First-principles data

freestanding (001)-oriented tetragonal Hf0.5Zr0.5O2 (P42/nmc) thin film with a thickness of 6 cation layers, indexing cell: 3.6 × 3.6 × 5.2 Å, cation order: alternating Hf/Zr planes, HF coverage: 2 per 26 Å² cell on each face
functional: r2SCAN+rVV10
remark: not checked against measurements; the bare film is only metastable; it may have no barrier to the lower form; only metastable
ΔE per adsorbed HF with respect to the clean film (negative when adsorption is favored): -1.809 eV

unsupported 5-cation-layer (111) slab cleaved from ferroelectric o-ZrO2 (Pca21), polar axis ∥ c, biaxial strain ε = -1.5%, 1 × (OH⁻ on the +P face, H⁺ on the −P face) added per 44 Å² surface cell
functional: PBEsol on r2SCAN+rVV10 geometries
remark: not checked against measurements; the bare film is only metastable
H2O adsorption energy per pair of charges placed on the faces, relative to the clean slab (negative if exothermic): -2.257 eV